When CuCoO2 delafossite is calculated with HSE06, the theoretical bandgap is 2.5 eV.